First-principles data

[PBEsol on r2SCAN geometries] orthorhombic TiSi₂ in Fddd, point defect Hf_Ti, Δμi ≤ 0 and vacancy E_f ≥ 0 as the only bounds on the rich limits, no limits from other compounds (remark: not checked against measurements): dissolution energy of Hf from bulk Hf (Ti-rich) = 0.39 eV, dissolution energy of Hf from bulk Hf (Si-rich) = -1.62 eV